First-principles data

Crystal; Space group; Case; Functional; Remark; Result
In3Pd2; P-3m1; Pb_In (6-fold site), 3.7% Pb doping; hybrid DFT (HSE06); -; N(E) within ~0.4 eV of EF 0.233 states/eV per atom
SrPd4Si2; P42/mnm; -; r²SCAN+SOC; -; N(E) within ~0.4 eV of EF 0.440 states/eV per atom
CoAg; P-3m1; Pd substituting for Ag, 1 in 18; DFT (PBEsol); -; "N(E) within ~0.4 eV of EF 0.708 states/eV per atom; spin polarization P close to the Fermi level -54.63 %; net spin magnetisation per cell 31.02 Bohr magnetons; highest spin magnetic moment among all atomic sites 1.805 Bohr magnetons"
V5Mo3; P4/mmm; -; DFT (PBEsol); -; N(E) within ~0.4 eV of EF 1.076 states/eV per atom
Nb2YGe2; Fmmm; -; DFT (PBEsol); doubtful: it relaxed to a cell whose proportions differ from the given one's by over 8%; N(E) within ~0.4 eV of EF 0.335 states/eV per atom
Cu2AgY5; I4/mcm; -; DFT (PBEsol); -; N(E) within ~0.4 eV of EF 1.191 states/eV per atom
Y8GeAs3Te4; R-3m; -; DFT (PBEsol); -; N(E) within ~0.4 eV of EF 0.325 states/eV per atom
Sc3C2Sb; P6_3/mmc; neutral Sc_Sb, cell size N_atoms = 36; DFT (PBEsol); -; N(E) within ~0.4 eV of EF 0.536 states/eV per atom
BaIrIn2; R3m; -; hybrid DFT (HSE06); -; N(E) within ~0.4 eV of EF 0.451 states/eV per atom
Mg2ZrAu2Ga2; C2/m; -; vdW-DF3-opt2; -; N(E) within ~0.4 eV of EF 0.436 states/eV per atom
Ti5RhPd4; P4/mmm; Hf substituting for Ti (site 3 of 3), 1 in 20; r²SCAN-L; -; N(E) within ~0.4 eV of EF 1.210 states/eV per atom
In4Cu3Ni5; P2/m; -; DFT (PBEsol); -; N(E) within ~0.4 eV of EF 0.505 states/eV per atom
CuCo2Ca2O5; Amm2; -; DFT (PBEsol); -; "N(E) within ~0.4 eV of EF 0.667 states/eV per atom; spin polarization P close to the Fermi level -60.92 %; highest spin magnetic moment among all atomic sites 1.461 Bohr magnetons"
InTiZr2; P4/mmm; -; r²SCAN+SOC; -; N(E) within ~0.4 eV of EF 1.046 states/eV per atom
Pt9TiSc2; P4/mmm; neutral V_Sc, cell size N_atoms = 24; HISS; -; N(E) within ~0.4 eV of EF 0.540 states/eV per atom
Ga4CoCa; Pmma; neutral V_Ca, cell size N_atoms = 24; DFT (r2SCAN); -; N(E) within ~0.4 eV of EF 0.427 states/eV per atom